DFT results

| Formula | Space group | Theory | Lowest optical phonon frequency at Γ (imaginary shown as negative) [1/cm] |
|---|---|---|---|
| tetragonal perovskite rubidium tantalate | - | MACE-MPA-0 (machine-learned potential) | -26.98 |
| PbSnGe₂ | P4̄m2 | PET-OMat-S (machine-learned potential) | 35.29 |
| PbSnO3 | Cmcm | PBE+D3(BJ) | 46.95 |
| V₂TaNbC₄ | C2/m | PET-OMat-S (machine-learned potential) | 118.8 |